Calculated properties

When HfCl4 adsorbed on a full inhibitor layer of dichlorodimethylsilane (bound by SiMe2Cl2 + H* → SiC2H6Cl* + HCl; 3.3 per nm²) on amorphous HfO2 surface bearing 6.7 OH groups per nm² (supercell area of 1.19 nm²) is calculated with rev-vdW-DF2//r2SCAN+rVV10 (remark: not checked against measurements; one patch of a glass that a learned potential made), the molecular adsorption energy (negative if bound) is -0.56 eV. When MoF6 adsorbed on GaN(0001) surface terminated by OH on three quarters of the top Ga and by H2O on the remaining quarter (supercell area of 1.05 nm²) is calculated with r2SCAN+rVV10 (remark: not checked against measurements; includes a surface proton's move; the polar slab has an unscreened field; the slab has a lower form), the molecular adsorption energy (negative if bound) is -1.72 eV. When bis(1-dimethylamino-2-propoxo)copper adsorbed on methylated a-SiO2 representing SiOCH, with surface densities of 2.8 nm⁻² for Si-CH3 and 1.4 nm⁻² for OH (supercell area of 1.45 nm²) is calculated with HSE06-D3(BJ)//r2SCAN+rVV10 (remark: not checked against measurements; one patch of a glass that a learned potential made; the slab may have a lower form), the molecular adsorption energy (negative if bound) is -1.53 eV. We ran r2SCAN+rVV10 on MoOCl4 adsorbed on Ru(10-10) (clean surface) (supercell area of 0.92 nm²) (remark: a bond of the adsorbed molecule is much longer than in the gas; r2SCAN+rVV10's magnetism here may be an artefact) and found that its molecular adsorption energy (negative if bound) is -6.32 eV. We ran optB88-vdW//r2SCAN+rVV10 on bis(ethylcyclopentadienyl)ruthenium adsorbed on a full inhibitor layer of isopropanol (bound by iPrOH → C3H7O* + ½ H2; 3.4 per nm²), less one molecule per cell, on bare Cu(111) (1.48 nm² cell) (remark: not checked against measurements) and found that its molecular adsorption energy (negative if bound) is -1.14 eV. When tricarbonyl(trimethylenemethane)ruthenium adsorbed on a full inhibitor layer of butylsilane (bound by SiH3(nBu) → SiC4H11* + ½ H2; 5.6 per nm²), less one molecule per cell, on pristine (100) surface of TiN (supercell area of 1.78 nm²) is calculated with r2SCAN+rVV10 (remark: not checked against measurements), the molecular adsorption energy (negative if bound) is -0.53 eV. When tris(methylcyclopentadienyl)yttrium adsorbed on a full inhibitor layer of (dimethylamino)trimethylsilane (bound by SiMe3(NMe2) → SiC5H14N* + ½ H2; 2.0 per nm²), less one molecule per cell, on W(110) (clean surface) (supercell area of 1.48 nm²) is calculated with r2SCAN+rVV10 (remark: not checked against measurements), the molecular adsorption energy (negative if bound) is -2.61 eV. When MoCl5 adsorbed on a full inhibitor layer of butylphosphonic acid (bound by BuPO3H2 → PC4H10O3* + H*; 2.8 per nm²), less one molecule per cell, on wurtzite CoO(0001) with 5.7 bridging OH per nm² (a model of native cobalt oxide) (supercell area of 1.40 nm²) is calculated with r2SCAN+rVV10 (remark: not checked against measurements; includes a rearrangement of the surface; its electronic state is in doubt), the molecular adsorption energy (negative if bound) is -2.45 eV. We ran optB88-vdW//r2SCAN+rVV10 on tricarbonyl(trimethylenemethane)ruthenium adsorbed on a full inhibitor layer of (dimethylamino)trimethylsilane (bound by SiMe3(NMe2) → SiC3H9* + C2H6N*; 1.1 per nm²), less one molecule per cell, on Mo(110), with half a layer of O in threefold hollows (2×1) (1.82 nm² cell) (remark: not checked against measurements) and found that its molecular adsorption energy (negative if bound) is -0.84 eV. When H2 adsorbed on β-Si3N4(0001) with 6.0 OH and 6.0 NH per nm², carrying the product of O-H* + RuCp2 → O-Ru(C5H5)* + CpH (1.50 nm² cell) is calculated with ωB97M-V//r2SCAN+rVV10 (remark: not checked against measurements; the slab has a lower form), the molecular adsorption energy (negative if bound) is -0.57 eV. We ran optB88-vdW//r2SCAN+rVV10 on MoF6 adsorbed on bare CoSi2(111) with the surface stacking sequence Si/Co/Si (supercell area of 1.10 nm²) (remark: not checked against measurements; includes a rearrangement of the surface; the adsorbed molecule has a nearly broken bond) and found that its molecular adsorption energy (negative if bound) is -1.59 eV. When H2 adsorbed on amorphous WO3 with 4.1 OH per nm² (a model of tungsten's native oxide), carrying the product of O-H* + Mo(cht)(CO)3 → O-Mo(CO)3(cht·H)* (supercell area of 1.46 nm²) is calculated with rev-vdW-DF2//r2SCAN+rVV10 (remark: not checked against measurements; one patch of a glass that a learned potential made; the precursor's own reaction is doubtful), the molecular adsorption energy (negative if bound) is -0.10 eV. We ran RPBE//r2SCAN+rVV10 on tricarbonyl(2,3-dimethylbutadiene)ruthenium adsorbed on clean NiSi(010) (Pnma setting, b the shortest axis) (supercell area of 1.13 nm²) (remark: not checked against measurements; a lower, reacted state exists; includes a rearrangement of the surface; the slab has a lower form) and found that its molecular adsorption energy (negative if bound) is 0.80 eV.